With DFT-r2SCAN, we obtain for Li4CeSm3S8 in No. 166 an n-type DOS effective mass of 0.68 mₑ, a conduction-band effective DOS at room temperature of 1.4e+19 per cm³, a gap to the next-higher conduction band in the same spin channel of 0.00 eV, an energy of the opposite-spin conduction band minimum above the CBM of 0.04 eV, a hole DOS effective mass of 18 mₑ and an effective density of states in the valence band at room temperature of 1.8e+21 per cm³.

Calculations on Sr4N2HI in No. 166 with DFT-r2SCAN yield a ⟨q_Bader⟩(Sr) of 1.41 e, a ⟨q_Bader⟩(N) of -2.01 e, a ⟨q_Bader⟩(H) of -0.81 e and a ⟨q_Bader⟩(I) of -0.82 e.

With DFT-r2SCAN, we obtain for TiRu4Sn3 in No. 139 a computed E_g of 0.00 eV.

With DFT-r2SCAN, we obtain for Ta2VPtN in No. 123 an absorption cross section per particle volume (C_abs/V) for a small sphere immersed in water, 400 to 700 nm of 12 μm²/μm³ and an absorption cross section per particle volume (C_abs/V) for a small sphere immersed in water, 700 to 1350 nm of 5.6 μm²/μm³.

With r2SCAN+rVV10, we obtain for CsIn2PuBr6 in No. 1 a net magnetization of 0.16 T.

With DFT-r2SCAN, we obtain for Ti11Se4 in No. 12 a bulk modulus K of 123 GPa.

With DFT-r2SCAN, we obtain for Na2CuZnF6 in No. 14 a b-axis hole mass m_h,b of 2.3 mₑ, a hole effective mass along a of 3.1 mₑ and a hole effective mass perpendicular to the ab plane of 18 mₑ.

With DFT-r2SCAN, we obtain for BaGaH4I in No. 12 a distance to the convex hull of 30 meV atom⁻¹, an E_coh per atom of 2.83 eV per atom, a ρ_calc of 3.97 g/cm³ and an energy of formation including the spin-orbit interaction of -0.613 eV per atom.